rVV10 run on In3Ga3S2Te4 in Cm, sheet, 2 layers finished: cleavage energy = 0.33 J/m2
rVV10 run on InSb5Se4Te5 in Cm, no. 8, freestanding sheet, 2 monolayers finished: cleavage energy = 0.40 J/m2
r2SCAN+D3(BJ) run on In6TeS2Se3 in Cm, no. 8, freestanding sheet, 2 monolayers finished: cleavage energy = 0.27 J/m2
optPBE-vdW run on TiSn2TaS8 in P2/m, no. 10, freestanding sheet, 3 monolayers (remark: doubtful: the cells may differ in a second way, such as a distortion that only some of them made, so their differences needn't come from the stated change) finished: cleavage energy = 0.32 J/m2